Simulation summary

PET-OMat-S (machine-learned potential) gives AgAlSTe (space group I2$_1$2$_1$2$_1$) a V/N of 26.3 A^3/atom.
r2SCAN gives Co2IrNi3Ga2 (space group P-4m2) (+1.5% biaxial strain in the (001) plane) a V/N of 11.9 A^3/atom.